aluminium nitride, Os-for-Al substitution, charge +2, spin 1/2, about Cs symmetry, nucleus: N with 1 Os at 1.94 Å and 3 Al at 1.94 to 1.95 Å, 1.94 Å from the atom with the most spin | PBEsol on HSE06 geometries (remark: the sign means little, as η is near 1) | ¹⁴N nuclear quadrupole coupling constant: -2.21 MHz